DFT results

| Compound | System | Method | Remark | Bader charge of Al (ground state) [e] | Bader charge of Al (with the core hole, counting its charge) [e] |
|---|---|---|---|---|---|
| hydroxyl-terminated α-Al$_2$O$_3$(0001) at a bridging OH coverage of 15.3 nm⁻² | surface Al atom (bonded to 5 O; 1.4 Å below the adsorbate-free surface's top heavy atom) beside the adsorbed product of the step O-MoCl4* + H2O → O-MoCl3(OH)* + HCl (earlier: MoCl5 binds at O-H and loses Cl as HCl), adsorption density 0.73 nm⁻² | r2SCAN on r2SCAN+rVV10 geometries | the product may have lower forms | 2.50 | 2.97 |